Computed values

Crystal & System & Method & Remark & Length of the new Cl-Al bond in the product [Å] \\
\hline
α-AlF3(11-20) & ligand transfer F* + AlCl(CH3)2 → Cl* + AlF(CH3)2, which hands Cl to a top Al atom (originally bonded to 5 F), 1.39 nm² cell & r2SCAN+rVV10 & - & 2.10 \\
fluorinated α-Al2O3(0001), with 15.3 F per nm² & ligand transfer F* + AlCl2(CH3) → Cl* + AlFCl(CH3), which hands Cl to a top Al atom (originally bonded to 3 O and 3 F), 1.37 nm² cell & r2SCAN+rVV10 & a surface atom is also pulled from its site; the product has a lower form & 2.05 \\